film of cubic RbMnF3(100) on trigonal Te(10-10); r2SCAN+rVV10 with HSE06 band edges; valence offset (film less substrate): -1.39 eV; conduction offset (film less substrate): 3.68 eV
ZnSeTe (18.75% Te)/ZnMgSe (75% Zn) heterojunction, pseudomorphic on GaAs(001); HSE06+SOC; electron barrier from the first layer into the second: -0.033 eV; hole barrier from the first layer into the second: 0.570 eV; computed first layer's gap: 2.006 eV; computed second layer's gap: 2.543 eV
hexagonal MnAs(10-10)/tetragonal Co2B(211) interface; r2SCAN+rVV10; work of separation: 2.60 J/m²; shortest distance across: 2.20 Å; contact potential: -0.02 eV
a-Zr0.7Mg0.3O1.7 on top of GaN; r2SCAN with hybrid band edges (remark: a learned potential made the glass); hole barrier: 1.165 eV
AlN(0001)–MnSi interface; r2SCAN with HSE06 band edges (remark: this method failed its lab check); electron barrier: 2.26 eV; hole barrier: 3.35 eV
ZnO(0001)–CaAu5 interface; r²SCAN; interface energy: -0.26 J/m²
film of cubic KTaO3(110) on tetragonal GeO2(110); r2SCAN+rVV10 with HSE06 band edges; valence offset (film less substrate): 0.16 eV; conduction offset (film less substrate): -0.16 eV
wurtz-stannite Cu2HgSiSe4(010)/anti-Ruddlesden-Popper Ca4P2O(101) interface; r2SCAN+rVV10; work of separation: 1.03 J/m²; shortest distance across: 2.13 Å; interface dipole: 1.86 eV